Calculated properties

Q: What does DFT (r2SCAN) give for a carbon interstitial in rhombohedral IrO3 (R-3c, #167) (remark: with the framework broken)?
A: The single-atom carbon binding energy in the host is 2.97 eV.